DFT results

a-InGaZnO4, O atom (bonded to 2 Ga and 1 Zn; 3.15 Å from the defect) at interstitial H (charge -1; as H on metal; nearest metals Ga at 1.6 Å, Zn at 1.8 Å, Zn at 2.9 Å, Zn at 3.2 Å and Zn at 3.3 Å) by LAK on r2SCAN geometries (remark: such values missed their lab check; a learned potential made the glass; the structure isn't a minimum in HSE06; usually not the lowest form at this charge) -> ¹⁷O quadrupolar coupling constant C_Q 4.68 MHz